First-principles data

Formula  System  Functional  Remark  Passivation reaction energy (negative if exothermic) exchanging atoms with fcc Al and Ge (Fermi level at mid-gap of Ge) [eV]
substitutional Al at the Ge dangling-bond position (2 Ge + 1 O back bonds) near GeO2/Ge(001)  0.8 Å into the Ge from interface 1  HISS  one site in one model; the defect moves or rebonds away from this site; a hybrid's energy for a metal is a doubtful reference; not checked against measurements  -2.74